{"formula": "AlB2", "sg": "P6/mmm", "case": "(10-11) surface, 10.2 Å film", "xc": "SCAN+rVV10", "remark": "doubtful: it includes the strain energy of another functional's geometry", "surface energy [J/m2]": 1.75}
{"formula": "Al3Ti2", "case": "slab cut parallel to the (100) plane, thickness ≈ 8 Å, indexed as {110} in the underlying cubic cell, Si substituted for the outermost Al", "xc": "LDA", "work function [eV]": 3.81}
{"formula": "SSb2Sc2Se", "sg": "P4mm", "xc": "PET-OMAD-S (machine-learned potential)", "volume [Å³/atom]": 21.7}
{"formula": "ordered InAs0.4Sb0.6", "sg": "C2/m", "case": "neutral vacant indium site (site 3 of 3), 30 atoms per supercell", "xc": "HSE06", "density of states within about 0.4 eV of the Fermi level [states/eV per atom]": 0.383}
{"formula": "BaAgZn2", "sg": "R3m", "xc": "r2SCAN", "volume [Å³/atom]": 25.6}
{"formula": "Sc2SbTe", "sg": "R-3m", "case": "neutral Sb vacancy, 28-atom cell", "xc": "HISS", "density of states within about 0.4 eV of the Fermi level [states/eV per atom]": 0.449}
{"formula": "(11-20) Co3IrNi2 surface", "sg": "P3m1", "case": "3.8 Å thick film", "xc": "PBEsol", "work function [eV]": 4.74}
{"formula": "Ta2VO6", "sg": "P42/mnm", "case": "Nb substituting for Ta, 1 in 8", "xc": "PBEsol", "remark": "not the ground state", "substitution energy [eV]": 0.43}
{"formula": "(010) In3La3Rh2 surface", "sg": "C2/m", "case": "7.2 Å thick film", "xc": "HSEsol", "work function [eV]": 3.39}
{"formula": "(110) AlIr3V2 surface", "sg": "P4/mmm", "case": "5.9 Å thick film", "xc": "HSE06", "remark": "doubtful: it includes the strain energy of another functional's geometry", "surface energy [J/m2]": 2.99}
{"formula": "BaO6PbRu2", "sg": "P3m1", "xc": "LAK", "density of states within about 0.4 eV of the Fermi level [states/eV per atom]": 0.575}
{"formula": "Ge2SeTe", "sg": "P21/m", "case": "sheet, 1 layer", "xc": "rev-vdW-DF2", "mean distance to the nearest neighbour [Å]": 2.649, "height between the outermost atoms [Å]": 8.799, "lattice constant a [Å]": 4.076, "lattice constant b [Å]": 4.298}